Calculated properties

HSE06 ΔSCF on r²SCAN geometries gives a native oxygen interstitial (O(i)) in cubic yttrium oxide (charge 0, atom: O with 1 O at 1.48 Å and 3 Y at 2.21 to 2.43 Å, part of the defect) (remark: such values missed their lab check) an O 1s BE shift vs. pristine crystal of 2.89 eV.

LAK ΔSCF on r²SCAN geometries gives an O atom (of a hydroxyl; neighbours In at 2.16 Å (which has 6 O), In at 2.16 Å (6 O), Zn at 2.39 Å (5 O); H at 0.985 Å; 0.98 Å from the defect) at interstitial H (charge +1; as a hydroxyl; nearest metals Zn at 2.2 Å, In at 2.5 Å, In at 2.6 Å, In at 2.7 Å and In at 2.9 Å) in amorphous multicomponent oxide with In, Ga and Zn cations in a mole ratio of 10:1:1 (remark: a learned potential made the glass; without the cell's charged background, about 0.2 eV higher per unit of positive charge) an O 1s BE shift vs. mean O BE of the defect-free film of 1.12 eV.